Computed values

compound & system & method & remark & dissociation energy at 0 K [eV] \\
\hline
the gas-phase dissociation Ir(hfac)(cod)⁺ → Ir(cod)⁺ + hfac & cod: 1,5-cyclooctadiene, hfac: hexafluoroacetylacetonato & ωB97M-V//ωB97X-D3(BJ) & not checked against measurements & 3.93 \\
Fe(CO)3(N2)⁺ → Fe(CO)2(N2)⁺ + CO (gas phase) & - & ωB97M-V//ωB97X-D3(BJ) & not checked against measurements; far from the other functionals; a ground state's spin is unsure & 1.02 \\
reaction Ru(CO)2(NH3)⁺(g) → Ru(CO)(NH3)(g) + CO⁺(g) & - & ωB97M-V//ωB97X-D3(BJ) & not checked against measurements; unsure, as CCSD(T) disagrees & 9.56 \\
gas-phase dissociation SMe⁺ → H2CS⁺ + H & parent molecule: methanethiyl radical & ωB97M-V//ωB97X-D3(BJ) & not checked against measurements & 2.29 \\
gas-phase fragmentation of CHF2OCH3⁺ to F⁺ and neutral CH3OCHF & parent molecule: difluoromethyl methyl ether & ωB97M-V//ωB97X-D3(BJ) & not checked against measurements & 11.81 \\
gas-phase reaction ReOF5⁻ → ReOF4⁻ + F & - & ωB97M-V//ωB97X-D3(BJ) & not checked against measurements; far from the other functionals & 4.32 \\
dissociation of gas-phase TaCl4I⁺ into TaCl3I⁺ and Cl & - & ωB97M-V//ωB97X-D3(BJ) & not checked against measurements & 1.49 \\
gas-phase dissociation Ta(NMe2)⁺ → Ta⁺ + NMe2 & - & ωB97M-V//ωB97X-D3(BJ) & not checked against measurements; a ground state's spin is unsure; an atom's spin-orbit lowering may be too small & 4.46 \\